Formula & Space group & Functional & Result \\
\hline
LaGaTeO$_6$ & P-31c & DFT-r2SCAN & size of the O NMR quadrupolar coupling C$_Q$ 6.01 MHz; highest O NQR frequency 1.70 MHz \\
Ag$_6$Ga$_2$Al & P-1 & DFT-r2SCAN & size of the Al NMR quadrupolar coupling C$_Q$ 3.49 MHz; highest Al NQR frequency 0.971 MHz \\
Rb$_2$CuCl$_3$F & Amm2 & r2SCAN+U+rVV10 & size of the Cu NMR quadrupolar coupling C$_Q$ 40.1 MHz; highest Cu NQR frequency 20.3 MHz; V$_{zz}$(F) 9.50 ×10²¹ V/m²; electric field gradient asymmetry η at the fluorine nucleus 0.43 \\
ZrNiPd & C2/m & DFT-r2SCAN & size of the Ni NMR quadrupolar coupling C$_Q$ 23.2 MHz; highest Ni NQR frequency 11.8 MHz; V$_{zz}$(Pd) -6.48 ×10²¹ V/m²; electric field gradient asymmetry η at the palladium nucleus 0.14; size of the Pd NMR quadrupolar coupling C$_Q$ 103 MHz; highest Pd NQR frequency 30.9 MHz \\
Rb2LiAlBi2 & Ibam & r2SCAN+rVV10 & size of the Li NMR quadrupolar coupling C$_Q$ 0.068 MHz; highest Li NQR frequency 0.036 MHz; V$_{zz}$(Al) 0.43 ×10²¹ V/m²; electric field gradient asymmetry η at the aluminum nucleus 0.12; size of the Al NMR quadrupolar coupling C$_Q$ 1.53 MHz; highest Al NQR frequency 0.458 MHz \\
C$_8$H$_{10}$KNO$_6$S & P-1 & r2SCAN+rVV10 & size of the N NMR quadrupolar coupling C$_Q$ 3.05 MHz; highest N NQR frequency 2.68 MHz; V$_{zz}$(S) 6.95 ×10²¹ V/m²; electric field gradient asymmetry η at the sulfur nucleus 0.12; size of the S NMR quadrupolar coupling C$_Q$ 11.7 MHz; highest S NQR frequency 5.85 MHz \\
RaAg$_2$GeS$_4$ & I-42m & DFT-r2SCAN & size of the Ge NMR quadrupolar coupling C$_Q$ 2.78 MHz; highest Ge NQR frequency 0.463 MHz; V$_{zz}$(S) 12.7 ×10²¹ V/m²; electric field gradient asymmetry η at the sulfur nucleus 0.75; size of the S NMR quadrupolar coupling C$_Q$ 21.3 MHz; highest S NQR frequency 11.6 MHz \\
LaCo$_2$Al$_9$ & I4$_1$/amd & DFT-r2SCAN & size of the Co NMR quadrupolar coupling C$_Q$ 19.7 MHz; highest Co NQR frequency 4.21 MHz \\